First-principles data

Crystal & Space group & System & Functional & Result \\
\hline
Nb2GaC & R3m & neutral Ga vacancy, 28-atom cell & GGA-PBEsol & mean density of states in a window of roughly ±0.4 eV centred on E_F 0.448 states/eV per atom \\
InGa5Al2Sb8 & P1 & neutral Sb vacancy (VSb) (site 2 of 8), 32-atom supercell & r²SCAN & average outward movement of the atoms coordinating the defect site -0.277 Å; largest host-atom relaxation distance 1.050 Å \\
Hf4Co7Ge6 & Im-3m & Sb dopant on a Co site (SbCo) (6-fold site), site fraction 1/14 & r²SCAN & lattice parameter a 7.902 Å; ⟨d⟩ from the doped site to its 6 NNs 2.684 Å; volumetric strain based on volume per atom 4.791 % \\
MoCoNi2 & Cmcm & - & GGA-PBEsol & mean density of states in a window of roughly ±0.2 eV centred on E_F 0.879 states/eV per atom; isotropic shear modulus μ (Hill approximation) 105.3 GPa; Young's modulus (Voigt–Reuss–Hill average) 279.6 GPa; polycrystalline Poisson's ratio ν (Hill average) 0.327; longitudinal wave speed c_L in a polycrystal 6.405 km s⁻¹; S-wave velocity of the polycrystalline material 3.248 km s⁻¹ \\